Calculated properties

Task: estimate the r²SCAN+rVV10 result for a Cl atom (bonded to Si of the surface) of reacted SiH2Cl2 (split into ClH2Si (on Si) and Cl (on Si)) on clean Si(111) 2×2, adatom/rest-atom reconstructed (surface coverage 0.65 nm⁻²) (remark: the real surface's full reconstruction is left out; other products may be lower).
Answer: Cl–Si bond length to the surface 2.07 angstrom and height z (z = 0 at the top heavy atom of the adsorbate-free surface) 2.3 angstrom

Q: What does r²SCAN+rVV10 give for a Cl atom (in Cl2HSi; bonded to Si, and to Ti of the surface; one of 2 alike) of reacted SiHCl3 (split into Cl2HSi (on O and Ti) and Cl (on Ti)) on clean anatase TiO2(101) surface (surface coverage 0.86 nm⁻²) (remark: other products may be lower)?
A: The chlorine–silicon bond length is 2.08 angstrom, the Cl–Ti bond length to the surface is 2.90 angstrom and the height z (z = 0 at the top heavy atom of the adsorbate-free surface) is 1.8 angstrom.

Task: estimate the r²SCAN+rVV10 result for a Cl atom (in ClH2Si; bonded to Si) of reacted SiH2Cl2 (split into ClFH2Si (with F from the slab, with no bond to the surface) and Cl (on Zn)) on fluorinated ZnO(10-10) (wurtzite) with F at 11.9 per nm² (surface coverage 0.75 nm⁻²) (remark: the surface is metastable, as it has a lower form; other products may be lower).
Answer: chlorine–silicon bond length 2.02 angstrom and height z (z = 0 at the top heavy atom of the adsorbate-free surface) 2.5 angstrom

Task: estimate the r²SCAN+rVV10 result for a Cl atom (bonded to Si; accepting an H bond from O; one of 2 alike) of intact adsorbed SiCl4 on AlN(0001) with H2O adsorbed on a quarter of the first-layer Al atoms and OH on all the others (surface coverage 1.00 nm⁻²) (remark: the slab has an unscreened polarization field; the surface is metastable, as it has a lower form; partly dissociated, with a bond stretched by over 18%; a bond of the surface opens).
Answer: chlorine–silicon bond length 2.10 angstrom, H···acceptor distance of the hydrogen bond accepted from O 2.22 angstrom and height z (z = 0 at the top heavy atom of the adsorbate-free surface) 2.7 angstrom

Q: What does r²SCAN+rVV10 give for a Cl atom (in Cl5Si2; bonded to Si; one of 5 alike) of the adsorbed product of the step O-H* + Si2Cl6 → O-Si(SiCl3)Cl2* + HCl (SiCl3 = trichlorosilyl) on Al2O3 (amorphous, 7.2 surface OH per nm²) (surface coverage 0.90 nm⁻²) (remark: one small patch, and a learned potential made the glass; the surface is metastable, as it has a lower form; the product may have lower forms)?
A: The chlorine–silicon bond length is 2.04 angstrom and the height z (z = 0 at the top heavy atom of the adsorbate-free surface) is 3.3 angstrom.

Task: estimate the r²SCAN+rVV10 result for a Cl atom (bonded to Si, and to Pt of the surface) of intact adsorbed SiMe3Cl on bare Pt(111) (coverage 0.94 per nm²) (remark: at best metastable, as a reacted form is lower).
Answer: chlorine–silicon bond length 2.14 angstrom, Cl–Pt bond length to the surface 2.60 angstrom and height z (z = 0 at the top heavy atom of the adsorbate-free surface) 2.6 angstrom

Task: estimate the r²SCAN+rVV10 result for a Cl atom (in C2H6ClSi; bonded to Si) of reacted SiMe3Cl (split into C2H6ClSi (on C) and CH3 (on C)) on clean diamond(100)-(2×1) surface with symmetric dimers (surface coverage 0.99 nm⁻²) (remark: other products may be lower).
Answer: chlorine–silicon bond length 2.09 angstrom and height z (z = 0 at the top heavy atom of the adsorbate-free surface) 2.2 angstrom

Q: What does r²SCAN+rVV10 give for a surface Cl atom (bonded to Si of the adsorbate; 3.5 Å above the adsorbate-free surface's top heavy atom) beside reacted SiH2I2 (split into ClH2ISi (with Cl from the slab, with no bond to the surface) and I (on Ge)) on Si0.5Ge0.5(100)-(2×1) with the dangling bond of every dimer atom saturated by one Cl (surface coverage 0.82 nm⁻²) (remark: one random arrangement of the alloy; other products may be lower)?
A: The d(Cl–Si_ads) is 2.05 angstrom.